First-principles data

| crystal | system | theory | remark | thickness coupling coefficient kt² [%] |
|---|---|---|---|---|
| wurtzite AlN co-doped with In (4.17% of cation sites) and Gd (4.17% of cation sites) | stress-free, one quasi-random Al44In2Gd2N48 cell | r2SCAN+rVV10 | this method missed its lab check | 7.0 |